compound & symmetry & case & method & remark & d(Ir–Ir) (most elongated Ir–Ir bond, tensile strain ε = 10%) [angstrom] & d(Ir–Ir) (most elongated Ir–Ir bond, tensile strain ε = 12.5%) [angstrom] & d(Ir–Ir) (most elongated Ir–Ir bond, tensile strain ε = 15%) [angstrom] & d(Ir–Ir) (most elongated Ir–Ir bond, tensile strain ε = 17.5%) [angstrom] & d(Ir–Ir) (most elongated Ir–Ir bond, tensile strain ε = 20%) [angstrom] & d(Ir–Ir) (most elongated Ir–Ir bond, tensile strain ε = 22.5%) [angstrom] \\
\hline
Ir & Fm-3m & in tension along [111], other stresses relaxed & r2SCAN & past the first instability in r2SCAN & 2.889 & 2.933 & 2.978 & 3.023 & 3.069 & 3.115 \\